Crystal	System	Theory	Remark	Core-level Ir 4f7/2 binding energy (from the Fermi level, calibrated to one measured line) [eV]	Core-level Ir 4f7/2 binding-energy shift (relative to the substrate's own line) [eV]
adsorbate-free Ir (111) facet	surface Ir atom (bonded to 9 Ir, and to Cl of the adsorbate; level with the adsorbate-free surface's top heavy atom; one of 6 alike) beside the adsorbed product of the step TiCl3* → TiCl2* + Cl* (earlier: TiCl4 dissociates at its bond to Cl), adsorbed at a surface density of 0.98 × 10¹⁴ per cm²	PBEsol ΔSCF on r2SCAN+rVV10 geometries	its lab check passed, but had no case like this; the product may have lower forms	60.48	-0.33